First-principles data

| compound | system | method | remark | result |
|---|---|---|---|---|
| an isolated pair of neutral K and Os atoms | lowest electronic state found, relative to the separate atoms | scalar-relativistic PBE0 | not checked against measurements | interaction energy (0.7 Å apart) 628.1 eV; interaction energy (0.8 Å apart) 373.8 eV; interaction energy (0.9 Å apart) 226.7 eV |
| bromine–palladium neutral-atom pair in isolation | state: lowest found, energy reference: free atoms | scalar-relativistic CCSD(T) | not checked against measurements | interaction energy (0.45 Å apart) 3317.6 eV; interaction energy (0.6 Å apart) 1297.0 eV; interaction energy (0.7 Å apart) 773.0 eV; interaction energy (0.8 Å apart) 477.3 eV; interaction energy (0.9 Å apart) 294.5 eV; interaction energy (1 Å apart) 180.1 eV |
| xenon–hafnium neutral-atom pair in isolation | state: lowest found, energy reference: free atoms | scalar-relativistic CCSD(T) | not checked against measurements; lacks spin-orbit coupling, which matters here | interaction energy (1.2 Å apart) 140.9 eV; interaction energy (1.3 Å apart) 97.96 eV; interaction energy (1.4 Å apart) 68.49 eV; interaction energy (1.5 Å apart) 47.72 eV; interaction energy (1.6 Å apart) 33.57 eV; interaction energy (1.8 Å apart) 16.90 eV |
| cobalt–yttrium neutral-atom pair in isolation | state: lowest found, energy reference: free atoms | scalar-relativistic r2SCAN | not checked against measurements | interaction energy (0.25 Å apart) 10703.8 eV; interaction energy (0.3 Å apart) 7015.2 eV; interaction energy (0.35 Å apart) 4656.3 eV; interaction energy (0.4 Å apart) 3235.8 eV; interaction energy (0.45 Å apart) 2321.2 eV; interaction energy (0.5 Å apart) 1691.8 eV |
| arsenic–zirconium neutral-atom pair in isolation | state: lowest found, energy reference: free atoms | scalar-relativistic MP2 | not checked against measurements | interaction energy (0.9 Å apart) 243.8 eV; interaction energy (1 Å apart) 159.0 eV; interaction energy (1.1 Å apart) 104.1 eV; interaction energy (1.2 Å apart) 67.88 eV; interaction energy (1.3 Å apart) 44.17 eV; interaction energy (1.4 Å apart) 28.71 eV |
| carbon–calcium neutral-atom pair in isolation | state: lowest found, energy reference: free atoms | scalar-relativistic CCSD(T) | not checked against measurements | interaction energy (1.4 Å apart) 3.891 eV; interaction energy (1.5 Å apart) 2.425 eV; interaction energy (1.6 Å apart) 1.428 eV; interaction energy (1.8 Å apart) -0.141 eV; interaction energy (2 Å apart) -1.414 eV |
| an isolated pair of neutral Na and Kr atoms | lowest electronic state found, relative to the separate atoms | scalar-relativistic ωB97M-V | not checked against measurements | interaction energy (1.1 Å apart) 53.73 eV; interaction energy (1.2 Å apart) 38.70 eV; interaction energy (1.3 Å apart) 27.99 eV; interaction energy (1.4 Å apart) 20.11 eV; interaction energy (1.5 Å apart) 14.32 eV; interaction energy (1.6 Å apart) 10.12 eV |
| an isolated pair of neutral Ba and Hg atoms | lowest electronic state found, relative to the separate atoms | scalar-relativistic LDA | not checked against measurements | interaction energy (2.6 Å apart) 0.867 eV; interaction energy (2.8 Å apart) 0.399 eV; interaction energy (3 Å apart) 0.055 eV; interaction energy (3.25 Å apart) -0.181 eV; interaction energy (3.5 Å apart) -0.264 eV |
| helium–boron neutral-atom pair in isolation | state: lowest found, energy reference: free atoms | scalar-relativistic PBE0 | not checked against measurements | interaction energy (0.25 Å apart) 216.8 eV; interaction energy (0.3 Å apart) 152.9 eV; interaction energy (0.35 Å apart) 109.7 eV; interaction energy (0.4 Å apart) 79.55 eV; interaction energy (0.45 Å apart) 58.16 eV; interaction energy (0.5 Å apart) 42.84 eV |
| nitrogen–nickel neutral-atom pair in isolation | state: lowest found, energy reference: free atoms | scalar-relativistic CCSD(T) | not checked against measurements | interaction energy (0.9 Å apart) 33.57 eV; interaction energy (1 Å apart) 18.49 eV; interaction energy (1.1 Å apart) 9.298 eV; interaction energy (1.2 Å apart) 3.781 eV; interaction energy (1.3 Å apart) 0.653 eV; interaction energy (1.4 Å apart) -1.131 eV |
| an isolated pair of neutral F and Ca atoms | lowest electronic state found, relative to the separate atoms | scalar-relativistic LDA | not checked against measurements | interaction energy (0.125 Å apart) 9144.6 eV; interaction energy (0.15 Å apart) 6713.6 eV; interaction energy (0.2 Å apart) 3912.5 eV; interaction energy (0.25 Å apart) 2445.7 eV; interaction energy (0.3 Å apart) 1624.4 eV; interaction energy (0.35 Å apart) 1139.5 eV |
| chlorine–palladium neutral-atom pair in isolation | state: lowest found, energy reference: free atoms | scalar-relativistic ωB97M-V | not checked against measurements | interaction energy (0.6 Å apart) 815.6 eV; interaction energy (0.7 Å apart) 493.7 eV; interaction energy (0.8 Å apart) 293.7 eV; interaction energy (0.9 Å apart) 174.8 eV; interaction energy (1 Å apart) 106.4 eV; interaction energy (1.1 Å apart) 66.30 eV |
| aluminum–germanium neutral-atom pair in isolation | state: lowest found, energy reference: free atoms | scalar-relativistic ωB97M-V | not checked against measurements | interaction energy (0.2 Å apart) 7956.0 eV; interaction energy (0.25 Å apart) 4996.3 eV; interaction energy (0.3 Å apart) 3268.4 eV; interaction energy (0.35 Å apart) 2210.1 eV; interaction energy (0.4 Å apart) 1542.3 eV; interaction energy (0.45 Å apart) 1113.1 eV |
| an isolated pair of neutral F and Se atoms | lowest electronic state found, relative to the separate atoms | scalar-relativistic CCSD(T) | not checked against measurements | interaction energy (1 Å apart) 38.94 eV; interaction energy (1.1 Å apart) 20.25 eV; interaction energy (1.2 Å apart) 9.459 eV; interaction energy (1.3 Å apart) 3.275 eV; interaction energy (1.4 Å apart) -0.201 eV; interaction energy (1.5 Å apart) -2.072 eV |
| rubidium–yttrium neutral-atom pair in isolation | state: lowest found, energy reference: free atoms | scalar-relativistic CCSD(T) | not checked against measurements | interaction energy (0.3 Å apart) 9124.6 eV; interaction energy (0.5 Å apart) 2265.8 eV; interaction energy (0.6 Å apart) 1220.0 eV; interaction energy (0.7 Å apart) 721.4 eV; interaction energy (0.8 Å apart) 459.2 eV; interaction energy (0.9 Å apart) 304.7 eV |
| iron–barium neutral-atom pair in isolation | state: lowest found, energy reference: free atoms | scalar-relativistic PBE0 | not checked against measurements | interaction energy (0.3 Å apart) 8864.1 eV; interaction energy (0.35 Å apart) 5966.2 eV; interaction energy (0.4 Å apart) 4181.1 eV; interaction energy (0.45 Å apart) 2973.5 eV; interaction energy (0.5 Å apart) 2118.9 eV; interaction energy (0.6 Å apart) 1142.9 eV |
| argon–thallium neutral-atom pair in isolation | state: lowest found, energy reference: free atoms | scalar-relativistic LDA | not checked against measurements | interaction energy (0.3 Å apart) 8428.9 eV; interaction energy (0.35 Å apart) 5683.5 eV; interaction energy (0.4 Å apart) 3943.8 eV; interaction energy (0.45 Å apart) 2802.5 eV; interaction energy (0.5 Å apart) 2043.2 eV; interaction energy (0.6 Å apart) 1162.5 eV |
| neon–titanium neutral-atom pair in isolation | state: lowest found, energy reference: free atoms | scalar-relativistic r2SCAN | not checked against measurements | interaction energy (0.125 Å apart) 10901.9 eV; interaction energy (0.15 Å apart) 7946.6 eV; interaction energy (0.2 Å apart) 4571.1 eV; interaction energy (0.25 Å apart) 2849.4 eV; interaction energy (0.3 Å apart) 1905.5 eV; interaction energy (0.35 Å apart) 1349.6 eV |
| potassium–strontium neutral-atom pair in isolation | state: lowest found, energy reference: free atoms | scalar-relativistic CCSD(T) | not checked against measurements | interaction energy (1.5 Å apart) 27.86 eV; interaction energy (1.6 Å apart) 20.73 eV; interaction energy (1.8 Å apart) 11.87 eV; interaction energy (2 Å apart) 6.894 eV; interaction energy (2.2 Å apart) 4.440 eV; interaction energy (2.4 Å apart) 2.996 eV |
| molybdenum–palladium neutral-atom pair in isolation | state: lowest found, energy reference: free atoms | scalar-relativistic r2SCAN | not checked against measurements | interaction energy (2.2 Å apart) -1.436 eV |
| an isolated pair of neutral Br and Ir atoms | lowest electronic state found, relative to the separate atoms | scalar-relativistic ωB97M-V | not checked against measurements; lacks spin-orbit coupling, which matters here | interaction energy (1.1 Å apart) 134.5 eV; interaction energy (1.2 Å apart) 83.42 eV; interaction energy (1.3 Å apart) 51.49 eV; interaction energy (1.4 Å apart) 31.23 eV; interaction energy (1.5 Å apart) 18.25 eV; interaction energy (1.6 Å apart) 9.934 eV |
| osmium–gold neutral-atom pair in isolation | state: lowest found, energy reference: free atoms | scalar-relativistic r2SCAN | not checked against measurements; lacks spin-orbit coupling, which matters here | interaction energy (1.2 Å apart) 125.4 eV; interaction energy (1.3 Å apart) 79.21 eV; interaction energy (1.4 Å apart) 50.07 eV; interaction energy (1.5 Å apart) 31.40 eV; interaction energy (1.6 Å apart) 19.27 eV; interaction energy (1.8 Å apart) 6.032 eV |
| hydrogen–calcium neutral-atom pair in isolation | state: lowest found, energy reference: free atoms | scalar-relativistic LDA | not checked against measurements | interaction energy (0.25 Å apart) 350.2 eV; interaction energy (0.3 Å apart) 246.7 eV; interaction energy (0.35 Å apart) 177.4 eV; interaction energy (0.4 Å apart) 129.4 eV; interaction energy (0.45 Å apart) 95.60 eV; interaction energy (0.5 Å apart) 71.53 eV |
| an isolated pair of neutral Se and Ba atoms | lowest electronic state found, relative to the separate atoms | scalar-relativistic PBE0 | not checked against measurements | interaction energy (0.3 Å apart) 10981.3 eV; interaction energy (0.35 Å apart) 7474.4 eV; interaction energy (0.4 Å apart) 5147.9 eV; interaction energy (0.45 Å apart) 3636.3 eV; interaction energy (0.5 Å apart) 2662.1 eV; interaction energy (0.6 Å apart) 1529.9 eV |
| titanium–rubidium neutral-atom pair in isolation | state: lowest found, energy reference: free atoms | scalar-relativistic MP2 | not checked against measurements; less sure, as one determinant describes the pair poorly | interaction energy (2.2 Å apart) 1.937 eV; interaction energy (2.4 Å apart) 1.213 eV; interaction energy (2.6 Å apart) 0.789 eV; interaction energy (2.8 Å apart) 0.512 eV |
| boron–chromium neutral-atom pair in isolation | state: lowest found, energy reference: free atoms | scalar-relativistic Hartree-Fock | not checked against measurements | interaction energy (0.1 Å apart) 8775.3 eV; interaction energy (0.125 Å apart) 6156.9 eV; interaction energy (0.15 Å apart) 4533.0 eV; interaction energy (0.2 Å apart) 2656.6 eV; interaction energy (0.25 Å apart) 1656.5 eV; interaction energy (0.3 Å apart) 1086.9 eV |
| carbon–scandium neutral-atom pair in isolation | state: lowest found, energy reference: free atoms | scalar-relativistic LDA | not checked against measurements | interaction energy (0.1 Å apart) 9313.3 eV; interaction energy (0.125 Å apart) 6542.2 eV; interaction energy (0.15 Å apart) 4831.1 eV; interaction energy (0.2 Å apart) 2862.3 eV; interaction energy (0.25 Å apart) 1803.1 eV; interaction energy (0.3 Å apart) 1190.9 eV |
| tin–antimony neutral-atom pair in isolation | state: lowest found, energy reference: free atoms | scalar-relativistic CCSD(T) | not checked against measurements | interaction energy (1.5 Å apart) 33.42 eV; interaction energy (1.6 Å apart) 21.62 eV; interaction energy (1.8 Å apart) 8.127 eV; interaction energy (2 Å apart) 1.837 eV; interaction energy (2.2 Å apart) -0.916 eV; interaction energy (2.4 Å apart) -1.890 eV |
| an isolated pair of neutral Al and Ga atoms | lowest electronic state found, relative to the separate atoms | scalar-relativistic r2SCAN | not checked against measurements | interaction energy (0.2 Å apart) 7703.2 eV; interaction energy (0.25 Å apart) 4854.0 eV; interaction energy (0.3 Å apart) 3174.1 eV; interaction energy (0.35 Å apart) 2148.6 eV; interaction energy (0.4 Å apart) 1496.2 eV; interaction energy (0.45 Å apart) 1074.0 eV |
| gallium–silver neutral-atom pair in isolation | state: lowest found, energy reference: free atoms | scalar-relativistic PBE0 | not checked against measurements | interaction energy (1.3 Å apart) 40.43 eV; interaction energy (1.4 Å apart) 25.25 eV; interaction energy (1.5 Å apart) 15.49 eV; interaction energy (1.6 Å apart) 9.231 eV; interaction energy (1.8 Å apart) 2.560 eV; interaction energy (2 Å apart) -0.242 eV |
| technetium–lead neutral-atom pair in isolation | state: lowest found, energy reference: free atoms | scalar-relativistic MP2 | not checked against measurements | interaction energy (0.5 Å apart) 4003.7 eV; interaction energy (0.6 Å apart) 2217.8 eV; interaction energy (0.7 Å apart) 1290.0 eV; interaction energy (0.8 Å apart) 763.6 eV; interaction energy (0.9 Å apart) 465.7 eV; interaction energy (1 Å apart) 294.3 eV |
| helium–calcium neutral-atom pair in isolation | state: lowest found, energy reference: free atoms | scalar-relativistic CCSD(T) | not checked against measurements | interaction energy (3.25 Å apart) 0.102 eV; interaction energy (3.5 Å apart) 0.062 eV; interaction energy (3.75 Å apart) 0.037 eV |